Calculations on vacancies created by randomly removing W atoms in pentatungsten trisilicide (space group I4/mcm, no. 140) (6.2 per 100 lattice sites, or 10% of the W sites, atoms at rest, averaged over directions) with PBEsol + Kubo-Greenwood (remark: not checked against measurements; spin-orbit coupling, which is left out, would probably raise it) yield a ρ_res of 168 uOhm cm and a ρ_res/c (c = defect concentration) of 27 μΩ cm per % of sites.

With r2SCAN + Kubo-Greenwood on PBEsol geometries, we obtain for randomly located nitrogen interstitial defects (N_i) in nickel monosilicide (space group Pnma, no. 62) (3.1 per 100 lattice sites, atoms at rest, averaged over directions) (remark: not checked against measurements; over 15% unsure, as the sampled cells differ; a cell changed shape, which a film might not allow) a ρ_res of 62.3 uOhm cm and a ρ_res/c (c = defect concentration) of 20 μΩ cm per % of sites.

With r2SCAN + Kubo-Greenwood on PBEsol geometries, we obtain for randomly located oxygen interstitial defects (O_i) in Ru2Al3 (space group I4/mmm, no. 139) (6.0 per 100 lattice sites, atoms at rest, averaged over directions) (remark: not checked against measurements; a cell changed shape, which a film might not allow) a ρ_res of 77.5 uOhm cm and a ρ_res/c (c = defect concentration) of 13 μΩ cm per % of sites.

Calculations on amorphous Ta2Si (melt-quenched, atoms at rest) with LDA + Kubo-Greenwood on PBEsol geometries (remark: the same calculation in r2SCAN missed its lab check on glasses; a learned potential made the glass) yield a residual dc resistivity of 173 uOhm cm.

Calculations on the amorphous phase of Al3V (melt-quenched, atoms at rest) with LDA + Kubo-Greenwood on PBEsol geometries (remark: the same calculation in r2SCAN missed its lab check on glasses; a learned potential made the glass) yield a residual dc resistivity of 167 uOhm cm.

With r2SCAN + Kubo-Greenwood on PBEsol geometries, we obtain for the amorphous phase of Ru54Ta36N10 (melt-quenched, atoms at rest) (remark: this method missed its lab check on glasses; a learned potential made the glass) a residual dc resistivity of 161 uOhm cm.

With LDA + Kubo-Greenwood on PBEsol geometries, we obtain for randomly placed Al atoms on Ni sites in Ni2Al3 (space group P-3m1) (12.0 per 100 lattice sites, or 30% of the Ni sites, atoms at rest, averaged over directions) (remark: not checked against measurements; many defects may have changed form on relaxing) a ρ_res of 71.0 uOhm cm and a ρ_res/c (c = defect concentration) of 5.9 μΩ cm per % of sites.

Calculations on nitrogen atoms randomly occupying carbon lattice sites in titanium carbide (space group Fm-3m, no. 225) (12.0 per 100 lattice sites, or 24% of the C sites, atoms at rest, averaged over directions) with r2SCAN + Kubo-Greenwood on PBEsol geometries (remark: not checked against measurements; the extrapolation to zero broadening is over 20% unsure; unreliable and perhaps mostly an artifact, as the method gives even the perfect crystal a sizable resistivity) yield a ρ_res of 14.5 uOhm cm and a ρ_res/c (c = defect concentration) of 1.2 μΩ cm per % of sites.

With r2SCAN + Kubo-Greenwood on PBEsol geometries, we obtain for vacancies created by randomly removing Al atoms in Al3Li (space group Pm-3m, no. 221) (5.8 per 100 lattice sites, or 8% of the Al sites, atoms at rest, averaged over directions) (remark: not checked against measurements) a ρ_res of 28.1 uOhm cm and a ρ_res/c (c = defect concentration) of 4.9 μΩ cm per % of sites.

Calculations on silicon atoms randomly occupying rhodium lattice sites in rhodium silicide (space group Pnma, no. 62) (12.0 per 100 lattice sites, or 24% of the Rh sites, atoms at rest, averaged over directions) with LDA + Kubo-Greenwood on PBEsol geometries (remark: not checked against measurements; the host has few or slow carriers, so it may be off severalfold; a cell changed shape, which a film might not allow) yield a ρ_res of 268 uOhm cm and a ρ_res/c (c = defect concentration) of 22 μΩ cm per % of sites.

With r2SCAN + Kubo-Greenwood on PBEsol geometries, we obtain for the amorphous phase of Cu20Si80 (melt-quenched, atoms at rest) (remark: this method missed its lab check on glasses; over 15% unsure, as the sampled cells differ; the cells have too few levels near the Fermi level for a sure extrapolation; the true value may be far higher, owing to localization; such Si-rich glasses come out far too low; not fully relaxed; a learned potential made the glass) a residual dc resistivity of 600 uOhm cm.

Calculations on atomic site-swapping disorder in ruthenium monosilicide (space group Pm-3m, no. 221) (long-range order parameter 0.75, where 1 is ordered and 0 random, atoms at rest, averaged over directions) with LDA + Kubo-Greenwood on PBEsol geometries (remark: not checked against measurements; the true value may be far higher, owing to localization; the lattice partly rebuilt itself on relaxing; a cell changed shape, which a film might not allow; not fully relaxed) yield a ρ_res of 270 uOhm cm.

Calculations on vacancies created by randomly removing Pt atoms in platinum silicide (space group Pnma, no. 62) (12.0 per 100 lattice sites, or 24% of the Pt sites, atoms at rest, averaged over directions) with r2SCAN + Kubo-Greenwood on PBEsol geometries (remark: not checked against measurements; the perfect host distorts too; part may come from the host's own distortion; a cell changed shape, which a film might not allow) yield a ρ_res of 206 uOhm cm and a ρ_res/c (c = defect concentration) of 17 μΩ cm per % of sites.

Calculations on randomly placed Ti vacancies in Al3Ti (space group I4/mmm) (D022 structure, 12.0 per 100 lattice sites, or 48% of the Ti sites, atoms at rest, averaged over directions) with LDA + Kubo-Greenwood on PBEsol geometries (remark: not checked against measurements; many defects may have changed form on relaxing; a cell changed shape, which a film might not allow) yield a ρ_res of 121 uOhm cm and a ρ_res/c (c = defect concentration) of 10 μΩ cm per % of sites.

With r2SCAN + Kubo-Greenwood on PBEsol geometries, we obtain for atomic site-swapping disorder in purple plague (space group Fm-3m, no. 225) (long-range order parameter 0.74, where 1 is ordered and 0 random, atoms at rest, averaged over directions) (remark: not checked against measurements; spin-orbit coupling, which is left out, would probably raise it) a ρ_res of 29.4 uOhm cm.

Calculations on randomly placed O atoms on N sites in TaN (space group Fm-3m) (2.9 per 100 lattice sites, or 6% of the N sites, atoms at rest, averaged over directions) with r2SCAN + Kubo-Greenwood on PBEsol geometries (remark: not checked against measurements; unreliable and perhaps mostly an artifact, as the method gives even the perfect crystal a sizable resistivity; the perfect host distorts too; part may come from the host's own distortion) yield a ρ_res of 38.4 uOhm cm and a ρ_res/c (c = defect concentration) of 13 μΩ cm per % of sites.

Calculations on vacancies created by randomly removing Al atoms in Al4Ca (space group I4/mmm, no. 139) (6.0 per 100 lattice sites, or 8% of the Al sites, atoms at rest, averaged over directions) with PBEsol + Kubo-Greenwood (remark: not checked against measurements; the lattice partly rebuilt itself on relaxing; a cell changed shape, which a film might not allow) yield a ρ_res of 60.3 uOhm cm and a ρ_res/c (c = defect concentration) of 10 μΩ cm per % of sites.

With PBEsol + Kubo-Greenwood, we obtain for randomly placed Nb vacancies in Al3Nb (space group I4/mmm) (D022 structure, 12.0 per 100 lattice sites, or 48% of the Nb sites, atoms at rest, averaged over directions) (remark: not checked against measurements; unreliable and perhaps mostly an artifact, as the method gives even the perfect crystal a sizable resistivity; the host has few or slow carriers, so it may be off severalfold; a cell changed shape, which a film might not allow) a ρ_res of 171 uOhm cm and a ρ_res/c (c = defect concentration) of 14 μΩ cm per % of sites.

With r2SCAN + Kubo-Greenwood on PBEsol geometries, we obtain for randomly placed Si atoms on Cu sites in Cu (space group Fm-3m) (2.9 per 100 lattice sites, atoms at rest, averaged over directions) (remark: not checked against measurements) a ρ_res of 7.9 uOhm cm and a ρ_res/c (c = defect concentration) of 2.7 μΩ cm per % of sites.

Calculations on randomly located oxygen interstitial defects (O_i) in titanium monosilicide (space group Pnma, no. 62) (6.2 per 100 lattice sites, atoms at rest, averaged over directions) with r2SCAN + Kubo-Greenwood on PBEsol geometries (remark: not checked against measurements; may be somewhat high, as the method gives the perfect crystal a resistivity too; the host has few or slow carriers, so it may be off severalfold) yield a ρ_res of 162 uOhm cm and a ρ_res/c (c = defect concentration) of 26 μΩ cm per % of sites.

Calculations on the amorphous phase of W48Si12N40 (melt-quenched, atoms at rest) with PBEsol + Kubo-Greenwood (remark: the same calculation in r2SCAN missed its lab check on glasses; a learned potential made the glass) yield a residual dc resistivity of 245 uOhm cm.

With PBEsol + Kubo-Greenwood, we obtain for aluminum atoms randomly occupying tungsten lattice sites in tungsten (space group Im-3m, no. 229) (3.0 per 100 lattice sites, atoms at rest, averaged over directions) (remark: not checked against measurements; spin-orbit coupling, which is left out, would probably raise it) a ρ_res of 21.6 uOhm cm and a ρ_res/c (c = defect concentration) of 7.2 μΩ cm per % of sites.

With r2SCAN + Kubo-Greenwood on PBEsol geometries, we obtain for randomly placed Ti vacancies in TiSi2 (space group Fddd) (2.9 per 100 lattice sites, or 9% of the Ti sites, atoms at rest, averaged over directions) (remark: not checked against measurements) a ρ_res of 75.7 uOhm cm and a ρ_res/c (c = defect concentration) of 26 μΩ cm per % of sites.

With PBEsol + Kubo-Greenwood, we obtain for palladium atoms randomly occupying silicon lattice sites in palladium monosilicide (space group Pnma, no. 62) (6.2 per 100 lattice sites, or 12% of the Si sites, atoms at rest, averaged over directions) (remark: not checked against measurements; a cell changed shape, which a film might not allow) a ρ_res of 95.7 uOhm cm and a ρ_res/c (c = defect concentration) of 15 μΩ cm per % of sites.